CoCuIn3 (space group P3m1), +2% biaxial strain in the (11-20) plane
functional: DFT-PBEsol
electrical resistivity at 300 K: 11.8 μΩ-cm